Simulation summary

| compound | symmetry | theory | remark | net moment [μB/atom] |
|---|---|---|---|---|
| iridium aluminum silicide Ir$_{5}$Al$_{4}$Si | R-3m | r²SCAN | the magnetic order is undecided | 0.11 |
| zirconium indium tin hydride Zr$_{2}$InSn$_{3}$H$_{4}$ | C2 | r²SCAN | - | 0.00 |
| scandium titanium phosphide Sc$_{7}$TiP$_{8}$ | Fm-3m | r²SCAN | - | 0.00 |
| ordered Mg$_{0.8}$Zn$_{0.2}$O | I4/mmm | HSE | - | 0.00 |
| tantalum tin nitride Ta$_{9}$Sn$_{3}$N$_{4}$ | P-31m | GGA-PBEsol | - | 0.00 |
| CsZr9O6N6 | P-62m | r²SCAN | - | 0.00 |
| Cs$_{2}$SbOF$_{5}$ | Cm | r²SCAN+rVV10 | - | 0.00 |
| Ac-Pd-Au compound AcPd$_{4}$Au | Cmmm | r²SCAN | - | 0.00 |
| YNi4Zn | P6222 | r²SCAN | the magnetic order is undecided | 0.04 |
| Li$_{5}$Ag$_{15}$Po$_{3}$ | P-3 | r²SCAN | - | 0.00 |
| cadmium telluride CdTe$_{3}$ | P-3m1 | r²SCAN+D4 | the magnetic order is undecided | 0.00 |
| nickel manganese oxide Ni$_{2}$Mn$_{5}$O$_{12}$ | P2/m | r²SCAN+U | - | 0.79 |
| rubidium sodium thallium iodide RbNa$_{2}$Tl$_{4}$I$_{7}$ | I4/mmm | HSE | - | 0.00 |
| CsAlAs$_{2}$Se$_{4}$S | P1 | r²SCAN | - | 0.00 |
| strontium zinc oxide SrZnO$_{2}$ | Pnma | r²SCAN | - | 0.00 |
| orthorhombic BaGeO$_{3}$ | - | r²SCAN | - | 0.00 |
| MgZr$_{12}$C$_{8}$O$_{8}$ | R-3m | r²SCAN | - | 0.00 |
| bismuth tin oxide Bi$_{3}$SnO$_{7}$ | C222$_{1}$ | r²SCAN+rVV10 | - | 0.00 |
| CuGePSe | R3m | r²SCAN | - | 0.00 |
| Ac$_{3}$Ni$_{4}$Rh$_{2}$B$_{6}$C$_{3}$ | I4/mmm | r²SCAN | - | 0.00 |
| Rb$_{4}$La$_{4}$Ta$_{7}$ReO$_{28}$ | Cm | r²SCANh | - | 0.00 |
| magnesium aluminum telluride MgAl$_{2}$Te$_{4}$ | I-42m | r²SCAN+rVV10 | - | 0.00 |
| potassium lead scandium oxide KPb$_{5}$ScO$_{12}$ | C2/m | r²SCAN | - | 0.00 |
| Li$_{4}$CaMg$_{2}$Si$_{2}$N$_{6}$ | P-1 | HSEsol | - | 0.00 |